Calculated properties

B5N3As2 (R3m)
functional: DFT (PBEsol)
DOS near E_F (about ±0.4 eV): 0.083 states/eV per atom

orthorhombic PdGe
functional: DFT (r2SCAN)
DOS near E_F (about ±0.4 eV): 0.249 states/eV per atom

Fe2VN3 (P3m1), neutral C_i center, 24 atoms/cell
functional: DFT (LDA)
remark: doubtful
DOS near E_F (about ±0.4 eV): 0.603 states/eV per atom

ZrTiGe2Si2 (F222)
functional: r²SCAN+rVV10+SOC
DOS near E_F (about ±0.4 eV): 0.331 states/eV per atom

B1 NbC
functional: DFT (LDA)
DOS near E_F (about ±0.4 eV): 0.356 states/eV per atom

CaRuO3 (I4/mcm)
functional: DFT (PBEsol)
DOS near E_F (about ±0.4 eV): 0.682 states/eV per atom
spin polarization near the Fermi level: -10.71 %
largest atomic spin magnetic moment: 0.241 Bohr magnetons

Y2Ti2GeSi (P4mm), Sn_Ge center, 1 out of 4
functional: DFT (PBE)
DOS near E_F (about ±0.4 eV): 1.044 states/eV per atom

Au3CuIn2 (P4mm)
functional: DFT (r2SCAN)
DOS near E_F (about ±0.4 eV): 0.288 states/eV per atom

ordered Ta0.5Nb0.5Al3 (Cmmm), neutral Nb_Ta center, -0.75% biaxial strain in the (010) plane ({001} in the parent tetragonal cell), 32-atom supercell
functional: DFT (PBEsol)
DOS near E_F (about ±0.4 eV): 0.161 states/eV per atom

ordered Sn0.375Si0.125Ge0.5 (P3m1), neutral V_Sn center (site 3 of 3), 32 atoms/cell
functional: DFT (PBE)
DOS near E_F (about ±0.4 eV): 0.270 states/eV per atom

ordered Zr0.5Ti0.5Se2 (P2/m)
functional: rev-vdW-DF2
DOS near E_F (about ±0.4 eV): 0.252 states/eV per atom

TaNb4N5 (P-6m2)
functional: DFT (LDA)
DOS near E_F (about ±0.4 eV): 0.156 states/eV per atom

MnFeCo2Ni4 (Pmm2), Cu_Co center (next to 2 Co, 2 Fe, 2 Mn and 6 Ni), 12.5% Cu doping
functional: DFT (PBEsol)
DOS near E_F (about ±0.4 eV): 0.975 states/eV per atom
spin polarization near the Fermi level: -14.35 %
total spin magnetic moment of the cell: 42.68 Bohr magnetons
largest atomic spin magnetic moment: 3.019 Bohr magnetons

1T-PdTe2, neutral B_i center, 27 atoms/cell
functional: DFT (r2SCAN)
DOS near E_F (about ±0.4 eV): 0.480 states/eV per atom

VS2 (P6_3/mmc)
functional: DFT (LDA)
DOS near E_F (about ±0.4 eV): 0.611 states/eV per atom
spin polarization near the Fermi level: -10.23 %
largest atomic spin magnetic moment: 0.677 Bohr magnetons

ScFeGe (P31m), neutral Ge vacancy (next to 3 Fe and 6 Sc), 27-atom cell
functional: DFT (PBEsol)
DOS near E_F (about ±0.4 eV): 0.988 states/eV per atom
spin polarization near the Fermi level: -42.21 %
total spin magnetic moment of the cell: 16.01 Bohr magnetons
largest atomic spin magnetic moment: 2.267 Bohr magnetons

CdMnSSe (R3m), neutral V_Se center, 32 atoms/cell
functional: DFT (PBEsol)
DOS near E_F (about ±0.4 eV): 0.238 states/eV per atom
total spin magnetic moment of the cell: 0.067 Bohr magnetons
largest atomic spin magnetic moment: 4.149 Bohr magnetons

Fe3Ni4 (R3m), Mo_Fe center (site 2 of 3), 16.7% Mo doping
functional: DFT (PBE)
DOS near E_F (about ±0.4 eV): 1.208 states/eV per atom
spin polarization near the Fermi level: -47.72 %
total spin magnetic moment of the cell: 17.21 Bohr magnetons
largest atomic spin magnetic moment: 2.618 Bohr magnetons

D019 WCo3 (P6_3/mmc), neutral N_i center, 24 atoms/cell
functional: DFT (r2SCAN)
DOS near E_F (about ±0.4 eV): 0.660 states/eV per atom
spin polarization near the Fermi level: 1.28 %
total spin magnetic moment of the cell: 10.45 Bohr magnetons
largest atomic spin magnetic moment: 0.818 Bohr magnetons

Pd5CaSe (P4/mmm), In_Ca center, 1 out of 4
functional: DFT (PBE)
DOS near E_F (about ±0.4 eV): 0.365 states/eV per atom

IrPdSi2 (Pmn2_1), Zn_Pd center, 12.5% Zn doping
functional: DFT (PBEsol)
DOS near E_F (about ±0.4 eV): 0.240 states/eV per atom

Hf8C5 (R-3m), Zr substituting for Hf (3-fold site), 3.12% Zr
functional: DFT (r2SCAN)
DOS near E_F (about ±0.4 eV): 0.378 states/eV per atom

Co2B (I4/mcm), Pd substituting for Co, 25% Pd
functional: DFT (PBE)
DOS near E_F (about ±0.4 eV): 1.056 states/eV per atom
spin polarization near the Fermi level: -55.91 %
total spin magnetic moment of the cell: 3.326 Bohr magnetons
largest atomic spin magnetic moment: 1.117 Bohr magnetons

Fe2Mn (P-3m1), Al_Mn center, 11.1% Al doping
functional: DFT (PBEsol)
remark: not the ground state
DOS near E_F (about ±0.4 eV): 1.329 states/eV per atom
spin polarization near the Fermi level: -0.50 %
total spin magnetic moment of the cell: 10.03 Bohr magnetons
largest atomic spin magnetic moment: 1.419 Bohr magnetons